DFT results

formula & symmetry & functional & Ca 3d PDOS at EF (states/eV/Ca atom) & In 5s PDOS at EF (states/eV/In atom) & In 5p PDOS at EF (states/eV/In atom) & Ga 4s PDOS at EF (states/eV/Ga atom) & Ga 4p PDOS at EF (states/eV/Ga atom) \\
\hline
ordered CaIn₁.₅Ga₀.₅ & P3m1 & r2SCAN meta-GGA & 0.13 & 0.017 & 0.077 & 0.036 & 0.085 \\